We ran PET-OMAD-S (machine-learned potential) on the Mo1 N2 V1(11-20) surface in P-6m2 (5.7 Å thick) and found that its surface energy is 2.16 J/m². When the pyrite-type PtSb2(111) surface (3.7 Å thick) is calculated with PET-OMat-S (machine-learned potential) (remark: doubtful: the cells may differ in a second way, such as a distortion that only some of them made, so their differences needn't come from the stated change), the surface energy is 0.51 J/m².